Simulation summary

An I atom (bonded to Ti of the surface) of reacted SiI4 (split into I3Si (on Ti) and I (on Ti)) on bare TiN(100) (coverage 0.86 per nm²) was studied in r2SCAN on r2SCAN+rVV10 geometries (remark: other products may be lower), where its Bader charge on I in the ground state equals -0.63 e, its I Bader charge (core-hole state, incl. hole charge) equals 0.01 e and its increase in the adsorbate's Bader electron population with the core hole (an overestimate of the charge transfer) equals 0.48. the reaction IrO(hfac)* → IrO* + hfac* on Ir(100) (hfac: hexafluoroacetylacetonate) was studied in optB88-vdW//rev-vdW-DF2 (remark: this method puts whole depositions too far uphill), where its energy of reaction with all species adsorbed separately equals -1.08 eV. An ordered monolayer of the carboxylic acid C3H6O2 (R-COOH → RCOO* + H*, R = ethyl, H* on a surface anion) on clean wurtzite ZnO(10-10) (grafting density 3.98 molecules/nm², 2 per simulation cell) was studied in optB88-vdW on rev-vdW-DF2 geometries (remark: not checked against measurements), where its ΔE_rxn per molecule (vs uncoated surface + gas, negative if favourable) equals -2.38 eV. InN (P63mc) with O on 1.39% of the N sites (4.5×10²⁰ cm⁻³) (periodic array of neutral dopants, at the undoped r2SCAN lattice, no spin-orbit coupling) was studied in LAK on r2SCAN geometries (remark: the same calculation in HSE06 missed its lab check), where its Burstein–Moss shift of the undoped host at the same electron concentration in the rigid-band approximation equals 1.280 eV, its m*_opt (undoped host, rigid bands, same electron concentration) equals 0.325 mₑ and its rigid-band unscreened plasma energy of the pristine host at equal electron density equals 1.37 eV.